Calculated properties

According to HSE06//r2SCAN+rVV10, a single Fe adatom on monolayer MoTe2 (remark: the same calculation in r2SCAN+rVV10 missed its lab check on barriers; assumes that the spin changes freely along the path) has a lowest hopping diffusion barrier of 0.013 eV.
At the rev-vdW-DF2 level, a single Sb adatom on monolayer WSe2 (remark: the same calculation in r2SCAN+rVV10 missed its lab check on barriers) shows a lowest hopping diffusion barrier of 0.020 eV.